DFT results

1. Al-doped polar orthorhombic HfO2 (Pca2₁) with Al on 12.5% of cation sites, compensating vacancies on 3.12% of O sites, and the dopants filling adjacent cation planes normal to b in turn, crossing pathway (O through the cation planes, via Pbcm), uniform ferroelectric switching in a Hf28Al4O62 supercell at zero stress: r2SCAN+rVV10 (remark: this method missed its lab check; real films switch at far lower fields) homogeneous-switching coercive field from the path's steepest slope, forward 17.8 MV/cm, ideal coercive field from the steepest point of the switching energy profile, backward 27.9 MV/cm
2. La-doped wurtzite GaN with La on 16.7% of cation sites, uniform switching path through layered-hexagonal, (0001) film, ε_biax = 0%, one quasirandom Ga40La8N48 cell: LDA (remark: the same calculation in r2SCAN+rVV10 missed its lab check; real films switch at far lower fields) homogeneous-switching coercive field from the path's steepest slope, forward 39.7 MV/cm, ideal coercive field from the steepest point of the switching energy profile, backward 39.6 MV/cm
3. polar orthorhombic Hf0.5Zr0.5O2 with Si substituting for 3.12% of the cations, zero stress, single Zr16Hf15SiO64 SQS, homogeneous polarization switching via the tetragonal phase: LDA (remark: the same calculation in r2SCAN+rVV10 missed its lab check; real films switch at far lower fields) homogeneous-switching coercive field from the path's steepest slope, forward 11.0 MV/cm, ideal coercive field from the steepest point of the switching energy profile, backward 10.3 MV/cm
4. Pca2₁ HfO2, (101) film at -1% in-plane biaxial strain, single-domain switching via the tetragonal structure: LDA (remark: the same calculation in r2SCAN+rVV10 missed its lab check; real films switch at far lower fields) homogeneous-switching coercive field from the path's steepest slope, forward 19.2 MV/cm, ideal coercive field from the steepest point of the switching energy profile, backward 19.3 MV/cm
5. orthorhombic Pca2₁ ZrO2 with Ce on 6.25% of cation sites, the dopants ordered in consecutive neighbouring cation planes perpendicular to the polar phase's b axis, crossing pathway (O through the cation planes, via Pbcm), uniform ferroelectric switching in a Zr30Ce2O64 supercell at zero stress: LDA (remark: the same calculation in r2SCAN+rVV10 missed its lab check; real films switch at far lower fields) homogeneous-switching coercive field from the path's steepest slope, forward 14.0 MV/cm, ideal coercive field from the steepest point of the switching energy profile, backward 14.0 MV/cm
6. polar orthorhombic ZrO2 with Ti substituting for 9.38% of the cations, fully relaxed, one Zr29Ti3O64 SQS, uniform shift-across (SA) switching path through Pbcm, O passing through the cation planes: LDA (remark: the same calculation in r2SCAN+rVV10 missed its lab check; real films switch at far lower fields) homogeneous-switching coercive field from the path's steepest slope, forward 13.3 MV/cm, ideal coercive field from the steepest point of the switching energy profile, backward 13.4 MV/cm
7. Dy-doped wurtzite GaN with Dy on 25% of cation sites, zero stress, single Ga36Dy12N48 SQS, homogeneous polarization switching via the nonpolar h-BN-like phase: r2SCAN+rVV10 (remark: this method missed its lab check; real films switch at far lower fields) homogeneous-switching coercive field from the path's steepest slope, forward 28.6 MV/cm, ideal coercive field from the steepest point of the switching energy profile, backward 26.8 MV/cm
8. polar orthorhombic Hf0.5Zr0.5O2 with Ce substituting for 6.25% of the cations, (111) film with εxx = εyy = 0% in the film plane, one Hf15Zr15Ce2O64 SQS supercell, all polar units switched together via the tetragonal phase: r2SCAN+rVV10 (remark: this method missed its lab check; real films switch at far lower fields) homogeneous-switching coercive field from the path's steepest slope, forward 12.2 MV/cm, ideal coercive field from the steepest point of the switching energy profile, backward 12.3 MV/cm
9. wurtzite GaN with 41.7% Sc on the cation sublattice, the Sc atoms filling neighboring basal planes in turn, stress-free Ga28Sc20N48 supercell, coherent polarization reversal via the layered hexagonal structure: LDA (remark: the same calculation in r2SCAN+rVV10 missed its lab check; real films switch at far lower fields) homogeneous-switching coercive field from the path's steepest slope, forward 19.7 MV/cm, ideal coercive field from the steepest point of the switching energy profile, backward 15.7 MV/cm
10. polar orthorhombic ZrO2 with Ti substituting for 6.25% of the cations, uniform cation-plane-crossing switching path through Pbcm (oxygen crosses), (001) film, ε_biax = +1%, one quasirandom Zr30Ti2O64 cell: PBEsol (remark: the same calculation in r2SCAN+rVV10 missed its lab check; real films switch at far lower fields) homogeneous-switching coercive field from the path's steepest slope, forward 13.3 MV/cm, ideal coercive field from the steepest point of the switching energy profile, backward 13.6 MV/cm
11. polar orthorhombic HfO2 with Ti substituting for 6.25% of the cations, uniform cation-plane-crossing switching path through Pbcm (oxygen crosses), (111) film, ε_biax = +2%, one quasirandom Hf30Ti2O64 cell: PBEsol (remark: the same calculation in r2SCAN+rVV10 missed its lab check; real films switch at far lower fields) homogeneous-switching coercive field from the path's steepest slope, forward 16.9 MV/cm, ideal coercive field from the steepest point of the switching energy profile, backward 17.8 MV/cm
12. polar orthorhombic Hf0.5Zr0.5O2 with Ge substituting for 6.25% of the cations, uniform cation-plane-crossing switching path through Pbcm (oxygen crosses), (111) film, ε_biax = 0%, one quasirandom Hf15Zr15Ge2O64 cell: LDA (remark: the same calculation in r2SCAN+rVV10 missed its lab check; real films switch at far lower fields) homogeneous-switching coercive field from the path's steepest slope, forward 17.4 MV/cm, ideal coercive field from the steepest point of the switching energy profile, backward 18.8 MV/cm